Task: estimate the GGA-PBEsol result for tetragonal Ni8B3C (P422, No. 89).
Answer: ρ_calc 8.420 g/cm³, average nearest-neighbor distance 2.086 Å, length of lattice vector a 4.877 Å, length of lattice vector c 4.262 Å and average distance from the Ni site to its 4 nearest neighbors 2.098 Å

Task: estimate the r2SCAN meta-GGA result for orthorhombic WMoRu2 intermetallic (Cmmm, No. 65).
Answer: ρ_calc 13.65 g/cm³, average nearest-neighbor distance 2.733 Å, length of lattice vector a 5.549 Å, length of lattice vector b 7.606 Å, length of lattice vector c 2.778 Å and average distance from the Ru site to its 12 nearest neighbors 2.747 Å

Task: estimate the r2SCAN meta-GGA result for Hg2Cu3S5 (R3m).
Answer: ρ_calc 6.185 g/cm³, average nearest-neighbor distance 2.293 Å, length of lattice vector a 3.784 Å, length of lattice vector c 48.85 Å and average distance from the Cu site to its 4 nearest neighbors 2.276 Å

Task: estimate the r2SCAN meta-GGA result for InGa2Al3P6 (Pmm2).
Answer: ρ_calc 3.393 g/cm³, average nearest-neighbor distance 2.379 Å, length of lattice vector a 3.913 Å, length of lattice vector b 11.75 Å, length of lattice vector c 5.545 Å and average distance from the P site to its 4 nearest neighbors 2.400 Å

Q: What does r2SCAN meta-GGA give for MgAgSn2 (P4/mmm)?
A: The ρ_calc is 6.819 g/cm³, the average nearest-neighbor distance is 3.134 Å, the length of lattice vector a is 4.594 Å, the length of lattice vector c is 4.265 Å and the average distance from the Mg site to its 12 nearest neighbors is 3.172 Å.

Q: What does r2SCAN meta-GGA give for KCa2Cd2As3 (R-3m)?
A: The ρ_calc is 4.015 g/cm³, the average nearest-neighbor distance is 2.863 Å, the length of lattice vector a is 4.536 Å, the length of lattice vector c is 39.61 Å and the average distance from the Ca site to its 4 nearest neighbors is 2.946 Å.

Q: What does HSE06 hybrid DFT give for LaRhPoO6 (P312)?
A: The ρ_calc is 7.074 g/cm³, the average nearest-neighbor distance is 2.065 Å, the length of lattice vector a is 5.335 Å, the length of lattice vector c is 5.207 Å and the average distance from the Rh site to its 6 nearest neighbors is 2.012 Å.

Q: What does r2SCAN meta-GGA give for monoclinic BaAs2N (C2/m, No. 12)?
A: The ρ_calc is 5.361 g/cm³, the average nearest-neighbor distance is 2.128 Å, the length of lattice vector a is 11.40 Å, the length of lattice vector b is 7.765 Å, the length of lattice vector c is 4.590 Å and the angle β between the conventional lattice vectors a and c is 113.3 deg.

Q: What does r2SCAN meta-GGA give for tetragonal Sr2CaAg intermetallic (P4mm, No. 99)?
A: The ρ_calc is 3.440 g/cm³, the average nearest-neighbor distance is 3.447 Å, the length of lattice vector a is 3.928 Å, the length of lattice vector c is 10.11 Å and the average distance from the Ag site to its 8 nearest neighbors is 3.317 Å.

Task: estimate the r2SCAN meta-GGA result for trigonal Cu2Ga intermetallic (P-3m1, No. 164).
Answer: ρ_calc 8.725 g/cm³, average nearest-neighbor distance 2.476 Å, length of lattice vector a 4.130 Å, length of lattice vector c 5.072 Å and average distance from the Ga site to its 14 nearest neighbors 2.718 Å

Task: estimate the r2SCAN meta-GGA result for pyrochlore lutetium titanate (+1% axial strain in the [001] direction).
Answer: ρ_calc 7.372 g/cm³, average nearest-neighbor distance 2.010 Å, shortest Ti–neighbor distance in the first coordination shell 1.948 Å, first-shell Ti bond distance (max.) 1.953 Å and ⟨ε⊥⟩ -0.244 %
Experimentally, unstrained Lu2Ti2O7 (Fd-3m) has a density of 7290 kg/m³.

Q: What does r2SCAN meta-GGA give for tetragonal MgPt2Al intermetallic (P4/mmm, No. 123)?
A: The ρ_calc is 12.43 g/cm³, the average nearest-neighbor distance is 2.700 Å, the length of lattice vector a is 4.089 Å, the length of lattice vector c is 3.528 Å and the average distance from the Pt site to its 8 nearest neighbors is 2.700 Å.

Task: estimate the r2SCAN meta-GGA result for ZrGe (Cm) (at 3 GPa).
Answer: ρ_calc 6.928 g/cm³, average nearest-neighbor distance 2.706 Å and average distance from the Zr site to its 4 nearest neighbors 2.771 Å

Task: estimate the r2SCAN meta-GGA result for tetragonal LaAgTe (lanthanum silver telluride) (P4/nmm, No. 129).
Answer: ρ_calc 6.971 g/cm³, average nearest-neighbor distance 3.215 Å, length of lattice vector a 4.461 Å, length of lattice vector c 8.963 Å and average distance from the Ag site to its 8 nearest neighbors 3.226 Å

Q: What does r2SCAN meta-GGA give for rhombohedral Pb3Zn2S3Se2 (R-3m, No. 166)?
A: The ρ_calc is 7.207 g/cm³, the average nearest-neighbor distance is 2.779 Å, the length of lattice vector a is 3.999 Å, the length of lattice vector c is 50.24 Å and the average distance from the Zn site to its 6 nearest neighbors is 2.677 Å.

Q: What does r2SCAN meta-GGA give for orthorhombic NbTaAu3Ag3S8 (C222, No. 21)?
A: The ρ_calc is 5.576 g/cm³, the average nearest-neighbor distance is 2.410 Å, the length of lattice vector a is 11.79 Å, the length of lattice vector b is 12.20 Å, the length of lattice vector c is 5.985 Å and the average distance between Ag and its 4 nearest neighbours is 2.540 Å.

Q: What does GGA-PBEsol give for hexagonal CaAuAs (calcium gold arsenide) (P63mc, No. 186)?
A: The ρ_calc is 7.958 g/cm³, the average nearest-neighbor distance is 2.735 Å, the length of lattice vector a is 4.386 Å, the length of lattice vector c is 7.815 Å and the average distance from the As site to its 3 nearest neighbors is 2.542 Å.

Task: estimate the r2SCAN+D3(BJ) result for monoclinic Sr3BaTe2Br4 (Pm, No. 6).
Answer: ρ_calc 4.240 g/cm³, average nearest-neighbor distance 3.127 Å, length of lattice vector a 8.175 Å, length of lattice vector b 4.709 Å, length of lattice vector c 10.30 Å and angle β between the conventional lattice vectors a and c 105.6 deg

Task: estimate the r2SCAN meta-GGA result for tetragonal Al5P4Sb (I-4, No. 82).
Answer: ρ_calc 2.865 g/cm³, average nearest-neighbor distance 2.402 Å, length of lattice vector a 8.865 Å, length of lattice vector c 5.614 Å and average distance from the Al site to its 4 nearest neighbors 2.433 Å

Task: estimate the GGA-PBEsol result for hexagonal LaPdPb intermetallic (P63mc, No. 186).
Answer: ρ_calc 10.24 g/cm³, average nearest-neighbor distance 2.964 Å, length of lattice vector a 4.834 Å, length of lattice vector c 7.250 Å and average distance from the Pd site to its 7 nearest neighbors 3.092 Å

Task: estimate the r2SCAN meta-GGA result for tetragonal ZnRh3 intermetallic (I4/mmm, No. 139).
Answer: ρ_calc 11.43 g/cm³, average nearest-neighbor distance 2.678 Å, length of lattice vector a 3.790 Å, length of lattice vector c 7.566 Å and average distance from the Zn site to its 12 nearest neighbors 2.678 Å

Q: What does r2SCAN meta-GGA give for orthorhombic TiGe (titanium germanide) (Cmcm, No. 63)?
A: The ρ_calc is 6.263 g/cm³, the average nearest-neighbor distance is 2.560 Å, the length of lattice vector a is 3.620 Å, the length of lattice vector b is 9.569 Å, the length of lattice vector c is 3.689 Å and the average distance from the Ti site to its 7 nearest neighbors is 2.682 Å.
When TiGe (orthorhombic, Pmm2) is measured, the density is 5.86 g/cm³.

Q: What does r2SCAN meta-GGA give for monoclinic SrRuCdH6 (strontium ruthenium cadmium hydride) (Cm, No. 8)?
A: The ρ_calc is 5.082 g/cm³, the average nearest-neighbor distance is 1.843 Å, the length of lattice vector a is 8.615 Å, the length of lattice vector b is 4.972 Å, the length of lattice vector c is 5.493 Å and the angle β between the conventional lattice vectors a and c is 121.5 deg.

Task: estimate the GGA-PBEsol result for trigonal dimolybdenum nitride (P-31m, No. 162).
Answer: ρ_calc 9.523 g/cm³, average nearest-neighbor distance 2.059 Å, length of lattice vector a 5.104 Å, length of lattice vector c 4.774 Å and average distance from the Mo site to its 3 nearest neighbors 2.077 Å
When Mo2N (phase not stated) is measured, the density is 9.46 g/cm³.

Task: estimate the r2SCAN meta-GGA result for cubic Mg3CdS4 (magnesium cadmium sulfide) (P-43m, No. 215) (-0.75% axial strain in the [001] direction).
Answer: ρ_calc 2.803 g/cm³, average nearest-neighbor distance 2.460 Å, shortest Mg–neighbor distance in the first coordination shell 2.448 Å, first-shell Mg bond distance (max.) 2.448 Å and ⟨ε⊥⟩ 0.312 %

Task: estimate the r2SCAN+D3(BJ) result for monoclinic La4AsPBr4 (C2/m, No. 12).
Answer: ρ_calc 5.097 g/cm³, average nearest-neighbor distance 3.013 Å, length of lattice vector a 21.43 Å, length of lattice vector b 4.286 Å, length of lattice vector c 7.419 Å and angle β between the conventional lattice vectors a and c 110.3 deg

Task: estimate the r2SCAN meta-GGA result for monoclinic WVN (tungsten vanadium nitride) (C2/m, No. 12).
Answer: ρ_calc 12.22 g/cm³, average nearest-neighbor distance 2.066 Å, length of lattice vector a 9.943 Å, length of lattice vector b 2.809 Å, length of lattice vector c 4.884 Å and angle β between the conventional lattice vectors a and c 97.46 deg

Q: What does r2SCAN meta-GGA give for Hg2SnGeP4 (I-4)?
A: The ρ_calc is 6.224 g/cm³, the average nearest-neighbor distance is 2.421 Å, the length of lattice vector a is 5.819 Å, the length of lattice vector c is 11.29 Å and the average distance from the Ge site to its 4 nearest neighbors is 2.345 Å.

Task: estimate the r2SCAN meta-GGA result for triclinic Zn2Mg3S4Te (P1, No. 1).
Answer: ρ_calc 3.298 g/cm³, average nearest-neighbor distance 2.411 Å, length of lattice vector a 5.704 Å, length of lattice vector b 6.930 Å, length of lattice vector c 6.999 Å and average distance between Zn and its 4 nearest neighbours 2.396 Å

Q: What does r2SCAN meta-GGA give for orthorhombic CuZr3N (copper zirconium nitride) (Pmmm, No. 47)?
A: The ρ_calc is 6.782 g/cm³, the average nearest-neighbor distance is 2.380 Å, the length of lattice vector a is 3.236 Å, the length of lattice vector b is 4.328 Å, the length of lattice vector c is 6.141 Å and the average distance from the Cu site to its 12 nearest neighbors is 3.114 Å.

Q: What does r2SCAN meta-GGA give for SrGe2S3 (P-3m1)?
A: The ρ_calc is 4.047 g/cm³, the average nearest-neighbor distance is 2.794 Å, the length of lattice vector a is 3.993 Å, the length of lattice vector c is 9.779 Å and the average distance from the S site to its 6 nearest neighbors is 2.826 Å.

Task: estimate the GGA-PBEsol result for monoclinic Ca2Mg3CdSb4 (calcium magnesium cadmium antimonide) (Cm, No. 8).
Answer: ρ_calc 4.490 g/cm³, average nearest-neighbor distance 2.917 Å, length of lattice vector a 16.95 Å, length of lattice vector b 4.643 Å, length of lattice vector c 8.021 Å and angle β between the conventional lattice vectors a and c 118.2 deg